{"compound": "BaZnF₄(110) [Cmc2₁] grown on Si(100) [Fd-3m]", "method": "r2SCAN+rVV10 with HSE06 band edges", "VBO (BaZnF₄ relative to Si) [eV]": -5.04, "CBO (BaZnF₄ relative to Si) [eV]": 1.01}